Q: What does r²SCAN ΔSCF on r²SCAN+rVV10 geometries give for a C atom (in CH3Al; bonded to 3 H and Al) of the adsorbed product of the step O-AlMe2* + H → O-AlMe* + CH4 (earlier: AlMe3 monomer binds at O-H and loses Me as CH4) on OH-terminated α-cristobalite SiO2(101) bearing 4.9 single Si–OH groups per square nanometer (coverage 0.61 per nm²) (remark: not checked against measurements; the product may have lower forms)?
A: The core-level C 1s binding-energy shift (relative to C bonded to 3 H and Al in gaseous AlMe3) is -0.37 eV, the initial-state part of the C 1s shift (relative to C bonded to 3 H and Al in gaseous AlMe3) is 0.46 eV and the final-state (screening) part of the C 1s shift (relative to C bonded to 3 H and Al in gaseous AlMe3) is -0.83 eV.